Calculated properties

cubic TiV₂Ru (space group F4̄3m), neutral vanadium antisite on the Ru site, cell size N_atoms = 32 by r2SCAN → mean outward displacement of first-shell atoms from the defect site 0.023 Å, maximum change in position of a host atom 0.054 Å
AgCo2GaF8 (space group Cmmm), neutral Co vacancy, 24-atom cell by r2SCAN (remark: not the ground state) → mean outward displacement of first-shell atoms from the defect site 0.241 Å, maximum change in position of a host atom 0.434 Å
orthorhombic Mg₃Y₂Co₂ (space group Cmmm), neutral Y antisite on the Co site (Y_Co), cell size N_atoms = 35 by r2SCAN → mean outward displacement of first-shell atoms from the defect site 0.197 Å, maximum change in position of a host atom 0.342 Å
triclinic Ti₂Sn₃SSe₉ (space group P1), neutral Sn vacancy (V_Sn) (site 2 of 3), cell size N_atoms = 30 by rVV10 → mean outward displacement of first-shell atoms from the defect site -0.016 Å, maximum change in position of a host atom 0.707 Å
hexagonal MgRh₆SiAs₃ (space group P6̄m2), neutral Mg antisite on the As site (Mg_As), cell size N_atoms = 33 by r2SCAN → mean outward displacement of first-shell atoms from the defect site 0.079 Å, maximum change in position of a host atom 0.100 Å
rhombohedral Y₈PSe₄S₃ (space group R3̄m), neutral P antisite on the Se site (P_Se) (site 1 of 2), cell size N_atoms = 32 by r2SCAN → mean outward displacement of first-shell atoms from the defect site -0.116 Å, maximum change in position of a host atom 0.117 Å
orthorhombic Ga₄NPAs₂ (space group Amm2), neutral Ga vacancy (V_Ga) (next to 2 N), cell size N_atoms = 32 by r2SCAN (remark: doubtful: the result may have an error that comes from the set-up or the analysis) → mean outward displacement of first-shell atoms from the defect site 0.572 Å
cubic CsRbTe (space group F4̄3m), neutral Cs vacancy (V_Cs), cell size N_atoms = 24 by r2SCAN → mean outward displacement of first-shell atoms from the defect site 0.094 Å, maximum change in position of a host atom 0.220 Å
Ta3WTi2C6 (space group P-1), neutral Ta vacancy (site 2 of 2), 24-atom cell by r2SCAN → mean outward displacement of first-shell atoms from the defect site 0.036 Å, maximum change in position of a host atom 0.090 Å
Fe5GaGe2 (space group I4/mmm), neutral Fe vacancy (next to 8 Fe), 32-atom cell by PBEsol (remark: doubtful) → mean outward displacement of first-shell atoms from the defect site 0.029 Å, maximum change in position of a host atom 0.054 Å
Ca2Pd4CuAs3 (space group P-4m2), neutral Pd vacancy (site 1 of 3), 30-atom cell by r2SCAN → mean outward displacement of first-shell atoms from the defect site -0.088 Å, maximum change in position of a host atom 0.172 Å
Ta2Nb4As3P3 (space group Cm), neutral Ta vacancy (next to 2 As and 4 P), 36-atom cell by r2SCAN → mean outward displacement of first-shell atoms from the defect site -0.006 Å, maximum change in position of a host atom 0.095 Å